r²SCAN+rVV10 run on Ag2CdGeTeSe3 (Cm) finished: net magnetization = 0.00 Bohr magnetons per atom